Computed values

cubic RuSi2 (space group Fm-3m) was studied in optB88-vdW, where its lowest optical phonon at the zone centre (negative if imaginary) equals 226.1 cm⁻¹.